Calculated properties

| Formula | System | Functional | Remark | ΣI_IR of their stretches (after the step, E ∥ surface normal) [km/mol] |
|---|---|---|---|---|
| (101)-oriented alpha-cristobalite SiO2 with 4.9 Q3 Si-OH surface sites per nm² | those unreacted O-H bonds that were held in place (5 per cell) around the step O-MoCl4* + N2H4 → O-MoCl3(NHNH2)* + HCl (earlier: MoCl5 binds at O-H and loses Cl as HCl), 1.6 nm² cell | finite-field PBEsol | not checked against measurements; the product may have lower forms; each bond is taken as a local mode | 50 |